First-principles data

[r²SCAN+rVV10] bare Cu(111), reaction [C2H5S]* + HfCp(NMe2)3 → NMe2* + [C2H5S]Hf(C5H5)(NMe2)2 (HfCp(NMe2)3 = (cyclopentadienyl)tris(dimethylamido)hafnium) at a full inhibitor layer of ethanethiol (bound by EtSH → C2H5S* + ½ H2; 6.1 per nm²), 1.48 nm² cell (remark: a surface atom is drawn up, over an unknown barrier; an inhibitor lifts off the surface, over an unknown barrier; an unconfirmed saddle): d(Hf–S) of the reacting pair at the TS = 2.53 Å, d(Hf–N) of the reacting pair at the TS = 3.25 Å, d(N–Cu) of the reacting pair at the TS = 1.94 Å, d(S–Cu) of the reacting pair at the TS = 2.33 Å
[HSE06] alpha-aluminium oxide, V_Al–V_O, in its lowest form at each charge (remark: the supercell may bias an open shell's anisotropy; not checked against measurements): lowest of the three principal elastic dipole components, charge +1, Fermi level pinned to the VBM (positive = lattice dilation) = 1.6 eV, intermediate principal value of the elastic dipole tensor (positive = expansive) for charge state +1, Fermi level at the VBM = 6.8 eV, largest elastic dipole eigenvalue at charge +1, Fermi energy at the valence-band maximum (positive if the lattice expands) = 13.7 eV
[r²SCAN+rVV10] (110) facet of ZnF2, reaction ZnH* + F* + H2(g) → ZnH2* + HF(g) at a top Zn atom (originally bonded to 5 F), 1.65 nm² cell (remark: not checked against measurements; a state may be metastable): reaction energy of the ligand uptake step = 1.51 eV
[B3LYP-D4/C-PCM] intermediate in the aqueous oxidation of the Ge-Ge bond of GeH2F-GeH3 (a cluster model of germanium) by HO2⁻, 3 further explicit waters, etchant at 1 mol/L, multistep oxidation; at this point: adduct: length of the Ge–Ge bond to the leaving group = 2.437 Å, Ge–O bond distance (new bond) = 2.022 Å, new bond–leaving group bond angle = 97 deg
[HSE06] 4H-carborundum, Ir_i, net spin 0 μB at charge +3 and 1 μB at charge +2 (remark: one charge is never the lowest (negative U)): triple donor level (3+/2+) above E_v = 1.29 eV, triple donor level (3+/2+) below E_c = 1.85 eV
[PBEsol at r²SCAN's lattice] monoclinic hafnium dioxide (P21/c, No. 14), Al_Hf–Si_Hf, charge -1, C1 symmetry, local vibrational mode: the 3rd highest of 3 (remark: its lab check passed, but had no case like this; may lie within the host's longitudinal optical band): harmonic wavenumber = 825 cm⁻¹
[r²SCAN+rVV10] brookite-phase TiO2 with 1 lead substituted for titanium and 1 oxygen vacancy for every 16 formula units, lowest arrangement found, stress-free, space group P1 (remark: not checked against measurements; the brookite cell is partly reconstructed; the brookite cell's phonons weren't tested): shortest lattice parameter = 5.139 Å, intermediate lattice parameter = 5.449 Å, maximum cell edge length, max(a, b, c) = 9.252 Å, unit-cell volume per formula unit (V/Z) = 32.38 Å3, maximum deviation of the atoms from their ideal crystallographic positions = 0.98 Å
[LAK on r²SCAN geometries] amorphous InGaZnO4, O atom (bonded to 2 In and 1 Ga; to 3 In and 1 Ga without the defect; 1.58 Å from the defect) at interstitial H (charge -1; as a hydroxyl; nearest metals Ga at 2.3 Å, Ga at 2.5 Å, Zn at 2.8 Å, In at 2.9 Å and In at 3.0 Å) (remark: such values missed their lab check; a learned potential made the glass; it may ionize in a larger cell; metals trap two of the electrons, and in HSE06 such forms are almost never as stable as charge +1; includes a lasting rearrangement of the glass; the sign means little, as η is near 1): ¹⁷O quadrupolar coupling constant C_Q = -3.08 MHz
[r2SCAN] 4H-SiC (space group P6₃mc) in which Sn replaces 6.25% of the Si atoms (3.0×10²¹ cm⁻³), periodic array of neutral dopants, site beside 4 C (hexagonal), at the undoped r2SCAN lattice, site symmetry 3m, no spin-orbit coupling (remark: not checked against measurements; another form is close in energy, and other methods may prefer it): VBM shift upon doping, with host-core alignment = 0.141 eV, unfolded spectral weight of the valence band maximum = 74 %, Sn-projected weight of the valence-band edge = 11 %, host-core-aligned shift of the conduction band minimum (CBM) with doping = 0.083 eV, CBM spectral weight = 95 %, Sn character of the CBM = 4.6 %
[r²SCAN-D4//ωB97X-D3(BJ)] gas-phase dissociative electron attachment e⁻ + CF3CF=CHF → CHF=CF + CF3⁻, parent molecule: (Z)-1,2,3,3,3-pentafluoropropene (remark: not checked against measurements): thermochemical threshold E_th(0 K) = 2.84 eV
[PBEsol] Ir6 cluster on a (101)-oriented α-cristobalite SiO2 substrate with NH2 at an areal density of 4.9 nm⁻², lowest form found, unreacted with the surface (remark: the same calculation in r2SCAN+rVV10 missed its lab check; may include a change of the surface itself; the program warned about an electronic state; the surface is metastable, as it has a lower form): cluster binding energy per atom vs. separated adatoms on the surface (positive = bound) = 1.45 eV, energy per atom above the bulk-metal reference = 3.12 eV, E_b = (E_slab + n E_atom − E_cluster/slab)/n = 5.25 eV
[r²SCAN+rVV10] Ti in place of Hf at the 180° domain wall on (100) in polar orthorhombic (Pca21) HfO2, with the tetragonal pattern kept and the polar layers in register, charge 0, defect at (0, 0, 0) of the non-polar parent's cell, one defect per 51 Å² of wall, wall moving with oxygen staying in its cation tetrahedron (remark: not checked against measurements; the fixed cell favours places midway through a step; depends on the cell's width): E_b (wall step through the defect, easier direction) = 0.357 eV, energy barrier for the DW to step through the point defect, hard direction of motion = 0.358 eV, overall DW propagation barrier across the defect site (easier direction) = 0.431 eV, overall energy barrier for the domain wall to pass the defect, harder direction = 0.432 eV
[r2SCAN] ordered Hf0.5Zr0.5O2 (Pc, No. 7), Si_Hf–V_O, an ordered alloy, in its lowest form at each charge (remark: not checked against measurements): lowest of the three principal elastic dipole components, charge +2, Fermi level pinned to the VBM (positive = lattice dilation) = -10.3 eV, intermediate principal value of the elastic dipole tensor (positive = expansive) for charge state +2, Fermi level at the VBM = -5.0 eV, largest elastic dipole eigenvalue at charge +2, Fermi energy at the valence-band maximum (positive if the lattice expands) = 2.7 eV
[ωB97X-D3(BJ)] gaseous Au(CO)⁻, singlet, anion of: carbonylgold: harmonic wave number ν̃ of vibration 1 of 3 in order of increasing energy = 47 cm⁻¹, harmonic wave number ν̃ of vibration 2 of 3 in order of increasing energy = 226 cm⁻¹, harmonic wave number ν̃ of vibration 3 of 3 in order of increasing energy = 2105 cm⁻¹
[CCSD(T)//PBE0-D3(BJ)] the gas-phase reaction SiCl3CH2CHCH2 → CH2CHCH2 + SiCl3 (remark: not checked against measurements; the program warned about an electronic state): reaction enthalpy at 298 K = 326.9 kJ mol⁻¹
[scalar-relativistic CCSD(T)] an isolated pair of neutral Cl and K atoms, lowest electronic state found, relative to the separate atoms (remark: not checked against measurements): interaction energy at a separation of 1 Å = 87.72 eV, interaction energy at a separation of 1.1 Å = 57.68 eV, interaction energy at a separation of 1.2 Å = 39.55 eV, interaction energy at a separation of 1.3 Å = 28.77 eV, interaction energy at a separation of 1.4 Å = 20.67 eV, interaction energy at a separation of 1.5 Å = 14.31 eV
[r²SCAN+rVV10] (0001) surface of GaN, three quarters of its topmost gallium atoms capped by NH2 and the remainder by NH3, after exchanging 8.6 NH2 per square nanometer for fluorine, 1.05 nm² cell (remark: the polar slab has an unscreened field): ΔE_vac vs. the unmodified surface (referenced to the potential deep in the slab) = 2.01 eV
[HSE06] wurtzite AlN doped with 33.3% Y on the cation sites, stress-free, one quasi-random Al32Y16N48 cell, single domain (remark: not checked against measurements): piezoelectric modulus e33 = 2.13 C m⁻², piezoelectric modulus e31 = -0.81 C m⁻², piezoelectric modulus e15 = -0.40 C m⁻², e31,f = -1.97 C m⁻²
[r2SCAN] amorphous indium gallium zinc oxide with an atomic ratio of In:Ga:Zn = 10:1:1, In atom (bonded to 5 O; 3.85 Å from the defect) at an O vacancy holding one H (charge +1; as H on metal; the missing O was bonded to 3 In and 1 Zn; nearest metals In at 2.1 Å, In at 2.2 Å, Zn at 2.4 Å, In at 2.8 Å and In at 3.4 Å) (remark: such values missed their lab check, which had only other elements; a learned potential made the glass): ¹¹⁵In nuclear quadrupole coupling constant (C_Q) = 202 MHz, quadrupolar asymmetry parameter η_Q = 0.39
[harmonic transition-state theory on RPBE//rev-vdW-DF2] the reaction Al(C2H5)F2* → AlF2* + C2H5* on Al/Co-terminated CoAl(110) (remark: an earlier saddle may be higher; no saddle was found on the path): 200 °C forward rate constant, log10(k/s⁻¹) = 7.9, 300 °C forward rate constant, log10(k/s⁻¹) = 8.8, 400 °C forward rate constant, log10(k/s⁻¹) = 9.4, log10 k_b (s⁻¹ per site, unit coverages) at 300 °C = 8.2, reactive sticking coefficient at 300 °C (log10) = -1.6
[r²SCAN on r²SCAN+rVV10 geometries] amorphous organosilicate dielectric (SiCOH) containing one -CH3 group per silicon atom (simulated as Si22C22O33H66), one CO molecule, at one cell's bottleneck, centred 1.75 Å from the nearest atom of the undisturbed glass, closest contact C to H 2.43 Å (remark: not checked against measurements; the glass is a bond-switching model; what the saddle joins is unconfirmed; the top is approximate, as no saddle converged): activation energy for permeation, from the gas phase to the top of the easiest path through the glass = 0.23 eV, migration barrier from the lowest-energy site to the highest saddle point on the most favorable path through the glass = 0.26 eV
[optB88-vdW//rev-vdW-DF2] CO on Cl/Ru(0001) at an Cl precoverage of 5.9 atoms/nm², 1.02 nm² cell (remark: the same calculation in rev-vdW-DF2 missed its lab check on clean surfaces): surface binding energy of the adsorbate, E_b (negative if bound) = -1.97 eV, adsorption energy relative to that on the clean surface (positive = destabilized) = 0.02 eV
[r²SCAN+rVV10] silicon (100) surface, initially bare with p(2×2) buckled dimers, after adsorption of 3.4 × 10¹⁴ HF molecules/cm², removal of one surface atom as SiF(g), 1.18 nm² cell (remark: not checked against measurements; an upper bound): energy of removal at the most favourable site found, using surface ligands where any are needed = 6.25 eV
[optB88-vdW//rev-vdW-DF2] CH3C(O)2CHC(C)O* → CH3C(O)2CC(C)O* + H* on Mo(110) (remark: not checked against measurements): reaction energy at infinite separation of the adsorbed species = 0.29 eV